{"formula": "KCu2GeSe4", "sg": "I-42m, #121", "xc": "r2SCAN+rVV10, with faces that a learned potential relaxed and DFT didn't", "E_f (5 nm NP, from slabs relaxed by MLIP, not DFT) [eV per atom]": -0.412}